Computed values

1. RbCdGeP2 (space group #2): r²SCAN+rVV10 Ge 4p PDOS per atom integrated over occupied states 2.5, P 3p PDOS per atom integrated over occupied states 4.1, VBM-referenced center of mass of the occupied P 3p partial DOS -2.17 eV
2. ordered TaW2.5Mo2.5 (space group #12): r²SCAN Ta 5d partial density of states at the Fermi level per eV per Ta atom 0.30, W 5d partial density of states at the Fermi level per eV per W atom 0.34, Mo 4d partial density of states at the Fermi level per eV per Mo atom 0.37
3. Ag5Se2S (space group #44): r²SCAN optical dielectric constant (real part, 633 nm) 6.7, ε″(633 nm) 3.2
4. MgTiNiCu (space group #216): r²SCAN Drude plasma frequency 4.58 eV, root mean square (RMS) electron velocity on the Fermi surface 3.76 ×10⁵ m/s, figure of merit ρ0λ 9.17 ×10⁻¹⁶ Ω m²